First-principles data

At the GGA-PBEsol level, MgCaGe (space group F-43m) (-2% (111) biaxial strain) (remark: without LO-TO splitting) shows a maximum zone-center phonon frequency (no LO-TO splitting) of 236 1/cm.
According to GGA-PBEsol, Co$_2$Pd (space group P6$_3$/mmc) has an average DOS within approximately ±0.2 eV of the Fermi level of 1.173 states/eV per atom, a spin polarization P close to the Fermi level of -78.96 % and a highest spin magnetic moment among all atomic sites of 1.871 Bohr magnetons.
At the r2SCAN meta-GGA level, ordered Mg$_{0.25}$Cd$_{0.75}$S$_{0.5}$Se$_{0.5}$ (space group P3m1) (remark: without LO-TO splitting) shows a maximum zone-center phonon frequency (no LO-TO splitting) of 354 1/cm.
According to DFT-LDA, Sc2TaNbO8 (space group Pnc2) (remark: doubtful: the result may have an error that comes from the set-up or the analysis) has an electron band mass of 1.05 mₑ.
According to r2SCAN meta-GGA, ordered Hg$_{0.5}$Zn$_{0.5}$S (space group Cm) (under uniaxial strain of +3% in the [010] direction) has a unit-cell parameter a of 14.66 angstrom, a lattice parameter b of 4.087 angstrom, a c of 9.525 angstrom, a theoretical density of 5.992 g/cm^3, a mean nearest-neighbour distance of 2.412 angstrom and a smallest first-neighbour distance of mercury of 2.517 angstrom.
At the GLLB-SC level, Hf$_3$SnO$_8$ (space group Cmmm) shows an electron band mass of 0.57 mₑ.
Experimentally, unstrained SnS2 (P-3m1) has a static permittivity of 6.2 (along c, infrared reflectivity). According to PBE+D3(BJ), 2H-SnS2 (space group P-3m1) (-2.4% biaxial strain in the (0001) plane) has a static dielectric constant ε$_0$ of 14.3.
According to PW91+U, CdCaO$_2$ (space group P4/mmm) has a total DOS at the Fermi energy of 0.098 states/eV per atom.
At the WC level, InAuO$_2$ (space group R-3m) (under uniaxial strain of -3% in the [11-20] direction) shows an average DOS within approximately ±0.2 eV of the Fermi level of 0.148 states/eV per atom.
At the MACE-MPA-0 (machine-learned potential) level, In$_2$Ag$_3$Au (space group P-6m2) shows an atomic volume of 19.8 Å^3/atom.
At the GGA-PBEsol level, GaB$_{12}$C$_2$ (space group R-3m) shows a unit-cell parameter a of 5.628 angstrom, a c of 12.78 angstrom, a theoretical density of 3.176 g/cm^3, a mean nearest-neighbour distance of 1.685 angstrom, a smallest first-neighbour distance of boron of 1.586 angstrom and a longest center-to-vertex distance in the B coordination polyhedron of 1.881 angstrom.
At the mBJ level, NbTaInYO$_8$ (space group P2) shows an electron band mass of 2.28 mₑ.